First-principles data

Formula  Space group  Case  Theory  Remark  Result
a rearranged form of fluorinated monoclinic ZrO2(-111), with F, after adsorbing 1.5 HF per nm²  -  1.33 nm² cell  r2SCAN+rVV10  -  highest occupied level of the slab's upper half (relative to vacuum) -9.45 eV; lowest unoccupied level of the slab's upper half (relative to vacuum) -4.39 eV
bare Rh(111)  -  C atom (in C2H5; bonded to 2 H and C, and to Rh of the surface) of the adsorbed product of the step ZnEt2 → ZnEt* + Et*, coverage 1.01 per nm²  PBEsol ΔSCF on r2SCAN+rVV10 geometries  its lab check passed, but had no case like this; the product may have lower forms  core-level C 1s binding energy (from the Fermi level, calibrated to one measured line) 283.05 eV
hydroxylated monoclinic HfO2(-111) with 2.3 terminal and 2.3 bridging OH/nm²  -  reaction O-Hf(NMe2)3* + H2O → O-Hf(NMe2)2(OH)* + HNMe2 (co-reactant's ligand exchange; following O-H* + Hf(NMe2)4 → O-Hf(NMe2)3* + HNMe2; the grafted Hf is bonded to two O of the surface), 1.31 nm² simulation cell  RPBE//r2SCAN+rVV10  r2SCAN+rVV10 missed its lab check on barriers; the barrier may be largely the molecule's release from another site  activation barrier (from the adsorbed state) 1.24 eV; transition-state energy (relative to the separated reactants) 0.63 eV; reverse barrier (from the adsorbed products) 1.47 eV
amorphous indium gallium zinc oxide with an atomic ratio of In:Ga:Zn = 2:2:1  -  Ga atom (bonded to 4 O at 1.80 to 1.89 Å), quenched structure 7, no defects  HSE06 on r2SCAN geometries  such values missed their lab check; a learned potential made the glass  quadrupole coupling C_Q of ⁷¹Ga -15.3 MHz
interstitial Cu in amorphous W50Si20N30  -  geometry-optimized from the largest cavities, site average  RPBE on r2SCAN geometries  the same calculation in r2SCAN missed its lab check; a learned potential made the glass; the glass settled further at some sites; other atoms move most in some hops; single hops understate the barrier to diffusion  barrier of the easiest single hop 0.93 eV; solution energy at the easiest hop's saddle (against bulk Cu) 1.73 eV
[CeF(OH)(H2O)6]²⁺ in aqueous solution  -  tetragonal antiprism in the singlet state  B3LYP-D4/C-PCM with 12 explicit outer waters  -  mean bond length from Ce to F 2.115 Å; mean bond length from Ce to hydroxide 2.098 Å; mean bond length from Ce to water 2.542 Å; number of hydrogen bonds donated to the outer waters 12; number of hydrogen bonds accepted from the outer waters 2
elementary step SiI3CH2CHCH2* → CH2CHCH2* + SiI3* on CoSi(100) with mixed Co/Si termination  -  -  rev-vdW-DF2  not checked against measurements  reaction energy (each species adsorbed separately) -1.25 eV
amorphous Si3N4 with 4.3 NH2 and 4.3 NH per nm²  -  reaction N-H* + Ru(tmm)(CO)3 → N-Ru(CO)3(tmm·H)* (Ru(tmm)(CO)3 = tricarbonyl(trimethylenemethane)ruthenium) at a full inhibitor layer of trichloro(propyl)silane (bound by Si(nPr)Cl3 + H* → SiC3H7Cl2* + HCl; 2.6 per nm²), less one molecule per cell,, 1.16 nm² cell, gas at 10 Pa  transition-state theory on HSE06-D3(BJ)//r2SCAN+rVV10  not checked against measurements; from a constrained structure, not a true saddle; its edge-sharing tetrahedra may be unusually reactive; one patch of a glass that a learned potential made; the product can fall back, so it assumes a further step that takes 1 s; the slab has a lower form; the true top may be higher; with estimated vibrations  log10 of the net rate per site in s⁻¹, ignoring competing reactions (150 °C) -22.8; log10 of the net rate per site in s⁻¹, ignoring competing reactions (250 °C) -21.0; log10 of the net rate per site in s⁻¹, ignoring competing reactions (350 °C) -19.8
the gas-phase ion-pair formation e⁻ + C2F5CH2OH → C2F5⁻ + CH2OH⁺ + e⁻  -  parent molecule: 2,2,3,3,3-pentafluoro-1-propanol  ωB97M-V//ωB97X-D3(BJ)  not checked against measurements  thermochemical threshold energy at 0 K 9.48 eV
Mg-doped Σ9 (221)[1-10] symmetric tilt grain boundary in fcc Cu  -  on Cu sites, solute coverage 2.61 atoms/nm²  r2SCAN + Landauer transport  this method missed its lab check on pure metals' clean boundaries; may not be converged  specific resistance added to the clean boundary's -0.016 fΩ m²; specific resistance 0.234 fΩ m²; mean electron reflection probability 21.0 %; Landauer conductance per area 0.9002 ×10¹⁵ S/m²
otherwise hydrogen-terminated Si(110) surface  -  reaction SiH2Cl* → SiH* + HCl(g) (elimination from an adsorbed fragment; the group's Cl leaves with one of its own H atoms) at two bonded surface atoms (Si-SiH2Cl and Si-H), 1.25 nm² simulation cell  transition-state theory on ωB97M-V//r2SCAN+rVV10 with a CCSD(T) cluster correction  not checked against measurements; the products lie above the transition state  log10 of the rate constant of crossing the barrier in s⁻¹ (400 °C) -9.3; log10 of the rate constant of crossing the barrier in s⁻¹ (600 °C) -4.0; log10 of the rate constant of crossing the barrier in s⁻¹ (800 °C) -0.8; log10 of the rate constant of crossing the barrier in s⁻¹ (1000 °C) 1.5
amorphous indium gallium zinc oxide with an atomic ratio of In:Ga:Zn = 3:1:1  -  O atom (bonded to 1 In, 2 Ga and 1 Zn at 1.92 to 2.28 Å), quenched structure 2, no defects  r2SCAN with semicore states  such values missed their lab check; a learned potential made the glass  quadrupole coupling C_Q of ¹⁷O -2.26 MHz
a Ge dangling bond (backed by three Ge) near the interface of Al2O3 on Ge(001)  -  0.6 Å into the Ge from interface 2, the lower (001) face of Ge against Al2O3, total charge 0, reaction: Ge• + H2 → Ge-H + H  DFT-HSE06  one path at one site in one model; the released atom ends up bonded, not free; an end point may not be fully relaxed; not checked against measurements  energy of the initial state relative to the neutral dangling bond alone and H2 in the gas 0.23 eV; energy of the transition state relative to the neutral dangling bond alone and H2 in the gas 1.65 eV; reaction energy from separated reactants to separated products 1.55 eV
Au2TiAl  Fm-3m, #225  structure optimized with r2SCAN  LAK + Boltzmann transport with a constant mean free path  the same calculation in r2SCAN missed its lab check; the lattice has imaginary phonons at 295 K in one or more functionals  ordinary weak-field Hall coefficient at 295 K (negative if electron-like) -3.86 ×10⁻¹⁰ m³/C
gas-phase reaction Al(CH3CH(CH3)O)Cl2 → AlHCl2 + CH3C(CH3)O  -  -  transition-state theory on PBE0-D3(BJ) with Lindemann falloff  the same calculation in ωB97M-V missed its lab check on main-group rates; the saddle lies below the separated products  log10 of the rate constant in s⁻¹ (300 °C, in 100 Pa of N2) 2.1
SiCl3F adsorbed on Mo/Si-terminated tetragonal MoSi2(110)  -  -  RPBE//rev-vdW-DF2  the same calculation in rev-vdW-DF2 missed its lab check on binding energies  harmonic free energy of adsorption at 10 Pa (200 °C) 0.86 eV; harmonic free energy of adsorption at 10 Pa (300 °C) 1.11 eV; harmonic free energy of adsorption at 10 Pa (400 °C) 1.36 eV
gas-phase electron-impact dissociative ionization NH2OH + e⁻ → H⁺ + HONH + 2e⁻  -  parent molecule: hydroxylamine  ωB97M-V//ωB97X-D3(BJ)  -  thermochemical threshold energy at 0 K 17.01 eV
amorphous SiO2 with 4.1 OH per nm²  -  reaction [C7H17NO2Si]H* + MoCl5 → [C7H17NO2Si]MoCl4* + HCl at a full inhibitor layer of (3-aminopropyl)triethoxysilane (bound by APTES + H* → SiC7H18NO2* + C2H6O; 1.4 per nm²), 1.45 nm² cell  r2SCAN+rVV10  not checked against measurements; one patch of a glass that a learned potential made; the separated products may be too high; the slab has a lower form  reaction energy (from the separated reactants to the separated products) -0.29 eV
titanium aluminium carbide 312 MAX phase  -  -  DFT-r2SCAN  not checked against measurements  share of the Fermi surface area (open sheets) 98 %; share of the Fermi surface area (closed electron pockets) 2 %
gas-phase dissociative electron attachment e⁻ + Si(OMe)2(OiPr) → Si(OMe)(OiPr) + OCH3⁻  -  -  PBE0-D3(BJ)//ωB97X-D3(BJ)  not checked against measurements  thermochemical threshold energy at 0 K 1.39 eV
elementary step SiF3CH3* + * → CH3* + SiF3* on Ru(0001)  -  -  rev-vdW-DF2  -  C-Si distance in the transition state (breaking bond) 2.00 Å; magnitude of the transition state's imaginary frequency (rigid slab) 150 cm-1; net Bader charge on the adsorbate in the transition state -0.26 e; zero-point correction to the forward barrier -0.06 eV
IGZO (ZnInGaO4)  R3m, #160  Ce on the In site  DFT-r2SCAN  -  unpaired electrons (charge +1) 0.0; unpaired electrons (charge 0) 1
monoclinic (P21/c) ZrO2 with Al on 6.25% of the cation sites and compensating vacancies on 1.56% of the O sites  -  stress-free, one quasi-random Zr30Al2O63 cell  DFT-PBEsol  not checked against measurements  mean optical permittivity 5.16
amorphous indium gallium zinc oxide with an atomic ratio of In:Ga:Zn = 10:1:1  -  In atom (bonded to 6 O at 2.07 to 2.63 Å), quenched structure 3, no defects  DFT-r2SCAN  such values missed their lab check, which had only other elements; a learned potential made the glass; the sign means little, as η is near 1  quadrupole coupling C_Q of ¹¹⁵In -258 MHz; field-gradient asymmetry η 0.97